Simulation summary

* bare W(110) versus amorphous Si3N4 with 4.3 NH2 and 4.3 NH per nm², initial uptake of bis(ethylbenzene)molybdenum after the inhibitor acetic acid (100 Pa; a full layer wherever it stays), precursor at 10 Pa: transition-state theory on optB88-vdW//r2SCAN+rVV10 (no better than guessing on published processes) (remark: r2SCAN+rVV10 missed its lab check on sticking probabilities; first steps on ideal surfaces, not a film's selectivity; one patch of a glass that a learned potential made; the slab has a lower form; this approach missed its lab check on selectivity; uptake on Si3N4 is rough; uptake on W(110) is rough) log10 of the uptake rate on W(110) over that on Si3N4 (150 °C) 4.1, log10 of the uptake rate on W(110) over that on Si3N4 (250 °C) 3.3, log10 of the uptake rate on W(110) over that on Si3N4 (350 °C) 2.8